DFT results

[ωB97X-D3(BJ)] gaseous PMe2(OiPr), name: isopropoxydimethylphosphine: Hirshfeld charge on the P atom = 0.17 e, Hirshfeld charge on each methyl ligand = -0.03 e, Hirshfeld charge on the isopropoxo ligand = -0.11 e